Simulation summary

Q: What does ωB97X-D3(BJ) give for the gas-phase ligand-exchange reaction TiH₂Br₂ + BH₃ → TiH₃Br + BH₂Br?
A: The Ti–Br bond distance (reacting bond, first reactant) is 2.31 Å, the MBO of the reacting Ti–Br bond in reactant 1 is 1.17, the Hirshfeld atomic charge on titanium in reactant 1 is 0.41 e, the d(B–H) of the reacting bond in the second reactant is 1.20 Å, the second-reactant Mayer bond order for the B–H bond that undergoes reaction is 0.98 and the Hirshfeld charge at the B center of the second reactant is 0.18 e.

Q: What does ωB97X-D3(BJ) give for the gas-phase reaction Ti(CH₃O)Br₃ + CH₃OH → Ti(CH₃O)₂Br₂ + HBr?
A: The Ti–Br bond distance (reacting bond, first reactant) is 2.33 Å, the MBO of the reacting Ti–Br bond in reactant 1 is 1.12, the Hirshfeld atomic charge on titanium in reactant 1 is 0.40 e, the d(H–O) of the reacting bond in the second reactant is 0.96 Å and the second-reactant Mayer bond order for the H–O bond that undergoes reaction is 0.98.